Simulation summary

Crystal  Space group  Case  Method  Remark  Result
K2TiBr4I2(001) surface  C2/m  12.5 Å thick layer  PBEsol  -  electron affinity 4.70 eV
4Hb-TaSe2  -  -  HSE03  -  density of states within about 0.4 eV of the Fermi level 0.468 states/eV per atom
Ti5Al2CN2  R-3m  neutral missing N atom, 40-atom supercell  r²SCAN  -  mean outward shift of the defect site's first shell of neighbours 0.060 Å; largest shift of a host atom 0.064 Å
NiPt  I41/amd  (001) surface, 9.5 Å film  PBEsol  -  mean distance to the nearest neighbour 2.577 Å; distance between the film's outermost nuclei 7.557 Å; shortest distance between two atoms 2.556 Å
Yb2GdIn3  P-3m1  -  PBEsol  doubtful  density of states within about 0.4 eV of the Fermi level 3.929 states/eV per atom; spin polarisation near the Fermi level -11.95 %
CaNiPN  P4/nmm  (100) surface, 7.2 Å film  LDA  doubtful: it includes the strain energy of another functional's geometry  surface energy 1.55 J/m2
Cd2HgSSe2  P3m1  -  Stillinger-Weber (force field)  -  lowest optical phonon at the zone centre (negative if imaginary) 51.83 cm⁻¹
TiRh2Al  I4/mmm  -  HSE06  -  calculated band gap 0.00 eV